Simulation summary

formula	case	theory	remark	mid-film polar off-centering as a proportion of bulk, measured along the bulk off-centering direction [%]	abs. IP polar displacement, cations vs. anions, film center [Å]	absolute value of the out-of-plane polar displacement u_OOP (cations relative to anions, slab centre) [Å]
freestanding ZrO₂ membrane with (100) faces and 6 cation layers, derived from the polar oIII polymorph (Pca2_1)	substitutions of 2 N for 3 O on both sides, 1 per 26 Å² cell on each, polar c-axis	r2SCAN+rVV10	not checked against measurements	98	0.284	0.000